According to r2SCAN+rVV10, Tl2PbHfTe4 (space group C2/c, monoclinic) has a Tl 6s orbital occupancy per atom of 1.9, a DOS-weighted average of E − E_VBM over occupied Tl 6s states of -5.57 eV, a Tl 6p orbital occupancy per atom of 1.1, a Pb 6s orbital occupancy per atom of 1.9, a DOS-weighted average of E − E_VBM over occupied Pb 6s states of -8.16 eV and a Pb 6p orbital occupancy per atom of 1.8. At the r2SCAN+U level, BiNiV2O8 (space group P-3m1, trigonal) shows a nearest-neighbour V–O distance of 1.61 Å, a nearest-neighbour Ni–O distance of 2.04 Å and a nearest-neighbour Bi–O distance of 2.29 Å. According to r2SCAN+U+rVV10, MnInCl6 (space group C2, monoclinic) has a nearest-neighbour Mn–Cl distance of 2.29 Å and a nearest-neighbour In–Cl distance of 2.49 Å. At the r2SCAN+rVV10 level, Cs3KAu2H6 (space group P-3m1, trigonal) shows an electron effective mass in the ab plane of 1.9 m_0 and a m_e*[001] of 1.2 m_0.